Simulation summary

According to LDA, monoclinic PbCd2SeTe2 (010) (Cm) (6.8 Å film) (remark: doubtful: it includes the strain energy of another functional's geometry) has a surface energy γ of 0.33 J m-2.

According to r2SCAN, a Nb-for-Ta substitution (site 2 of 3) in monoclinic Li2Ta3N5 (C2/m) (8.33% Nb) has a density of states within about 0.4 eV of the Fermi energy of 0.141 states/eV per atom.

According to r2SCAN, a Mg-for-Fe substitution in tetragonal FeF3 (I41/amd) (1 in 8) has a substitutional energy of -1.36 eV.

According to BEEF-vdW, the (101) surface of Zr6C2N (P42/mnm) (9.5 Å film) has a calculated E_gap of 0.00 eV.

At the HSE06 level, monoclinic RaCuB2O5 (C2) shows a calculated HOMO-LUMO energy gap ΔE_HL of 3.877 eV and a largest single-site spin moment (m_max) of 0.756 μ_B.

According to HSE06, orthorhombic Mo3GeSi5 (010) (Imm2) (4.8 Å film) (remark: doubtful: it includes the strain energy of another functional's geometry) has a surface energy γ of 3.04 J m-2.

At the HSE06 level, orthorhombic Pd6CuAl2 (001) (Fmmm) (12.1 Å film) (remark: doubtful: it includes the strain energy of another functional's geometry) shows a surface energy γ of 1.52 J m-2.

According to PBEsol, a (100)-oriented film of MnPd2Ga (about 8 Å thick ({110} on the underlying tetragonal axes), with In for the outermost Ga) has an electron work function of 4.42 eV.

According to LDA, tetragonal MgSnP (100) (P4/nmm) (4.4 Å film) (remark: doubtful) has an electron work function of 4.31 eV.

At the mBEEF level, quadruple perovskite CaCu3Mn4O12 (Im-3) shows a largest single-site spin moment (m_max) of 2.857 μ_B.

At the LDA level, the (0001) surface of ilmenite-type ZnSnO3 (R-3) (14.0 Å film) shows an ionization energy of 7.21 eV.

According to r2SCAN, a Pb-for-Cr substitution in tetragonal CrN (I4/mmm) (1 in 16) (remark: doubtful) has a substitutional energy of 6.51 eV.

According to r2SCAN, monoclinic Ta5Cu (110) (C2/m) (9.6 Å film) has a mean nearest-neighbour distance of 2.692 Å, a slab thickness between the outermost nuclei of 8.104 Å and a shortest interatomic distance d_min of 2.631 Å.

At the PBEsol level, a (110)-oriented film of CaP3 (about 11 Å thick) shows an a of 5.441 Å, a b of 5.582 Å, a mean nearest-neighbour distance of 2.351 Å and a distance between the outermost atomic planes of 9.357 Å.

At the r2SCAN level, the (101) surface of V3Fe2 (P4/mmm) (11.2 Å film) (remark: doubtful) shows a surface energy γ of 2.82 J m-2.

According to HSE06, a Mn-for-Ti substitution in Ni3Sn-type Ti3In (1 in 18) (remark: doubtful: the cells may be in different spin or electronic states, so their differences needn't come from the stated change) has a density of states within about 0.4 eV of the Fermi energy of 0.441 states/eV per atom.